* migration of C atoms through the bulk ruthenium lattice: PBEsol (remark: the same calculation in r2SCAN missed its lab check) migration energy of the C interstitial 1.58 eV
* amorphous ternary oxide containing indium and zinc in a mole ratio of 5 to 1, Zn atom (bonded to 4 O; 3.32 Å from the defect) at an O vacancy holding one H (charge +1; as H on metal; the missing O was bonded to 3 In and 1 Zn; nearest metals In at 2.1 Å, In at 2.2 Å, In at 2.6 Å, Zn at 3.3 Å and In at 3.4 Å): LAK on r2SCAN geometries (remark: such values missed their lab check; a learned potential made the glass) QCC C_Q for Zn-67 37.2 MHz
* monoclinic Ga₂O₃, pair made of sulfur replacing oxygen and chlorine replacing oxygen, charge +1, on the O site with 3 Ga at 1.84 to 1.94 Å, atom: S with 3 Ga at 2.18 to 2.29 Å and 2 O at 2.81 Å, part of the defect: r2SCAN ground-state q_Bader(S) -0.95 e
* bare β-Si3N4(0001), C atom (in C3H7O; bonded to 3 H and C; C-C 1.52 Å) of reacted iPrOH (split into C3H7O (on Si) and H (on N)), coverage 0.67 per nm²: r2SCAN ΔSCF on r2SCAN+rVV10 geometries (remark: its lab check passed, but had no case like this; the surface is metastable, as it has a lower form; other products may be lower) C 1s core ionization energy (relative to the vacuum level of the surface with no adsorbate, calibrated using one experimental peak) 290.07 eV
* Ge(100)-(2×1), with one OH and one H on each dimer, and every OH on the same side of the row, etch step (*Ge)2(*GeH)Ge(OH) + HCl(g) → (*Ge)2GeCl(OH) + *GeH2 (HCl breaking the Ge-Ge dimer bond), at the Ge that starts bonded to O at 1.80, Ge at 2.44, Ge at 2.45 and Ge at 2.51 Å, whose 2.51 Å bond breaks, 1.28 nm² cell: HSE06-D3(BJ)//r2SCAN+rVV10 (remark: r2SCAN+rVV10 missed its lab check on barriers; a higher saddle may lie on the way; a lower path may exist) ΔETS vs. isolated reactants 1.02 eV, reverse activation barrier 1.69 eV
* clean a-Al₂O₃ slab, O atom (bonded to H and C, and to Al of the surface) of intact adsorbed EtOH, at a coverage of 0.90/nm²: r2SCAN on r2SCAN+rVV10 geometries (remark: one small patch, and a learned potential made the glass; at best metastable, as a reacted form is lower) Bader atomic charge q(O) in the electronic ground state -1.33 e, Bader atomic charge q(O) in the core-hole final state, hole charge counted -0.82 e, increase in the adsorbate's Bader electron population with the core hole (an overestimate of the charge transfer) 0.12
* Ta4N5 (I4/m), dissolved Ge, rich limits set by the pure elements or spontaneous vacancies, ignoring other compounds: PBEsol on r2SCAN geometries (remark: not checked against measurements; this route is in doubt) activation energy for interstitial diffusion at equilibrium under Ta-rich conditions, referenced to the most stable site 5.14 eV, activation energy for interstitial diffusion at equilibrium under N-rich conditions, referenced to the most stable site 6.55 eV
* a Ge dangling bond (backed by two Ge and one O) near the interface of Al2O3 on Ge(001), 0.3 Å into the Ge from interface 2, the lower (001) face of Ge against Al2O3, total charge 0, reaction: Ge• + H2 → Ge-H + H: r2SCAN (remark: one path at one site in one model; an end point may not be fully relaxed; not checked against measurements) reaction energy from isolated reactants to isolated products 1.76 eV
* gas-phase reaction Ta(NH₂)₂I₃ + NH₃ → Ta(NH₂)₃I₂ + HI: transition-state theory with Eckart tunneling on r2SCAN-D4//ωB97X-D3(BJ) (remark: the same calculation in ωB97M-V missed its lab check on rates) log₁₀ of the second-order rate constant (cm³ molecule⁻¹ s⁻¹) in the infinite-pressure limit at 100 °C -15.7, log₁₀ of the second-order rate constant (cm³ molecule⁻¹ s⁻¹) in the infinite-pressure limit at 200 °C -15.1, log₁₀ of the second-order rate constant (cm³ molecule⁻¹ s⁻¹) in the infinite-pressure limit at 300 °C -14.8, log₁₀ of the second-order rate constant (cm³ molecule⁻¹ s⁻¹) in the infinite-pressure limit at 400 °C -14.6
* an adlayer of atomic N on Al/Cu-terminated η2-CuAl(001) (axes b < c < a), 1.23 nm² cell: optB88-vdW//rev-vdW-DF2 (remark: not checked against measurements; the surface itself rearranges; at best metastable in rev-vdW-DF2; may be far too high, as forms that rebuild the surface were set aside) mean formation energy per adsorbate at 10.6 per nm², against N₂(g) -0.89 eV
* antipolar Pbca phase of HfO₂ with K substituted on 6.25% of the cation sites and 4.69% of the O sites vacant for charge compensation, zero pressure, one Hf₃₀K₂O₆₁ SQS: r2SCAN+rVV10 (remark: not checked against measurements) smallest pseudocubic lattice constant 4.982 angstrom, intermediate pseudocubic lattice constant 5.112 angstrom, longest pseudocubic lattice constant 5.237 angstrom
* fluorinated rutile SnO2(110), with 4.7 terminal F and 4.7 bridging F per nm², band of the symmetric Sn-F stretch of F bonded to two Sn (6 modes per cell), 1.3 nm² cell: r2SCAN+rVV10 (remark: such values missed their lab check in r2SCAN+rVV10) position of the band's lowest-lying mode in the harmonic approximation 438 cm⁻¹, highest harmonic frequency in the band 458 cm⁻¹
* gas-phase reaction BCl(CH₃)₂ + HCl → BCl₂CH₃ + CH₄: transition-state theory with Eckart tunneling on PBE0-D3(BJ)//ωB97X-D3(BJ) (remark: the same calculation in ωB97M-V missed its lab check on rates) log₁₀ of the second-order rate constant (cm³ molecule⁻¹ s⁻¹) in the infinite-pressure limit at 100 °C -26.2, log₁₀ of the second-order rate constant (cm³ molecule⁻¹ s⁻¹) in the infinite-pressure limit at 200 °C -23.5, log₁₀ of the second-order rate constant (cm³ molecule⁻¹ s⁻¹) in the infinite-pressure limit at 300 °C -21.7, log₁₀ of the second-order rate constant (cm³ molecule⁻¹ s⁻¹) in the infinite-pressure limit at 400 °C -20.4
* monolayer ZrSSe on monolayer PtSe₂, S-Zr-Se from the bottom, in AbC BcA stacking, anion positions in capital letters, lowest plane first, strained to remove the lattice mismatch: optB86b-vdW (remark: not checked against measurements; sensitive to the choice of valence shells) relative energy with respect to AbC AbC stacking 24.81 meV per unit cell, distance from the top atomic plane of the lower layer to the bottom atomic plane of the upper layer 3.032 angstrom
* Si₀.₅Ge₀.₅(100)-2×1 with one H saturating the dangling bond of each dimer atom, etch step (*Ge)(*Si)(*SiH)GeH + HCl(g) → (*Ge)(*Si)GeHCl + *SiH2 (HCl breaking the Ge-Si dimer bond), reactive Ge (initial bond lengths to H, Si, Si, Ge of 1.54, 2.40, 2.46, 2.44 Å), scission of the 2.46 Å bond, 1.22 nm² supercell: r2SCAN+rVV10 (remark: not checked against measurements; one random arrangement of the alloy) E_ads of the reactant (negative if bound) -0.20 eV, energy of the product state with respect to the non-interacting reactants -0.70 eV
* ScAl (Pm-3m), free-standing 1.86 nm thick (100) film, 11 atomic layers, both faces Al-terminated, 300 K, current along [010]: PBEsol on rescaled r2SCAN geometries (remark: not checked against measurements) ballistic Landauer conductance per unit width at μ − EF = -0.2 eV 10.1 G₀/nm, ballistic Landauer conductance per unit width at μ − EF = -0.1 eV 9.71 G₀/nm, ballistic Landauer conductance per unit width at μ − EF = +0.1 eV 7.82 G₀/nm, ballistic Landauer conductance per unit width at μ − EF = +0.2 eV 8.34 G₀/nm
* CH₃O on Ir(211) in the presence of preadsorbed acac (1.6 ligands/nm²), 1.82 nm² cell, acac: acetylacetonate: r2SCAN+rVV10//rev-vdW-DF2 (remark: the same calculation in rev-vdW-DF2 missed its lab check on clean surfaces; the layer has a lower arrangement that the search missed; the search may have missed a lower arrangement of the layer) formation energy (gas-phase references: CH₄, H₂O, H₂) 0.31 eV
* (CH₃)₂NNH₂ on the (111) surface of rhodium precovered with 6.0 chlorine atoms per nm², 1.01 nm² surface supercell: r2SCAN+rVV10//rev-vdW-DF2 (remark: the same calculation in rev-vdW-DF2 missed its lab check on clean surfaces; the slab's lower magnetic state isn't used) adsorption energy ΔE_ads (exothermic negative) -1.79 eV, change in E_ads with respect to the pristine surface (positive = less strongly bound) 0.20 eV
* Zn substitution for Ti at the (131) TB of C54 TiSi₂, substituting on the most compressed Ti site, one solute atom per 0.73 nm², with a the shortest axis and c the longest: r2SCAN (remark: not checked against measurements) solute segregation energy, referenced to a substitutional site in bulk TiSi₂ (negative values favour segregation) 0.26 eV
* HfSiO4 (I41/amd), P on Si's site next to Y on Hf's site, charge +1, spin 1/2, about Cs symmetry, nucleus: Hf with 8 O at 2.05 to 2.27 Å, 2.25 Å from the atom with the most spin: HSE06 N↑ − N↓ in the atom's Voronoi cell -0.009 electrons, Np↑ − Np↓ in the atom's PAW sphere -0.001 electrons, d contribution to the site's PAW-sphere spin magnetisation -0.009 electrons
* amorphous ternary oxide containing gallium and zinc in a mole ratio of 2 to 1, Zn atom (bonded to 4 O at 1.94 to 2.02 Å), pristine, quenched model 4: r2SCAN with semicore states (remark: such values missed their lab check; a learned potential made the glass) QCC C_Q for Zn-67 20.1 MHz
* zinc blende AlN with Be on 4.17% of the cation sites and Si on 4.17% of the cation sites, stress-free, one quasi-random Al44Be2Si2N48 cell: HSE06 on r2SCAN+rVV10 geometries (remark: not checked against measurements) relative energy with respect to the wurtzite phase 55.9 meV per formula unit
* wurtzite AlN (No. 186), pair made of an aluminum monovacancy and hafnium replacing aluminum, charge 0, spin 1, about Cs symmetry, nucleus: N with 2 Al at 1.81 Å and 1 Hf at 1.95 Å, 3.31 Å from the atom with the most spin: HSE06 Np↑ − Np↓ in the atom's PAW sphere 0.031 electrons
* interstitial H near the interface of SiO2 on relaxed Si0.25Ge0.75(001), 1.2 Å inside a-SiO₂ from interface 2, coordinated by 1 Ge (q = +1) or 1 Si (q = -1): TASK (remark: one site in one model; one charge is only metastable; its rebonding leaves an atom further out short of a bond; the same calculation in HSE06 missed its lab check) trap energy ET − EV for the +1/0 transition, with respect to the Si₀.₂₅Ge₀.₇₅ valence band -0.02 eV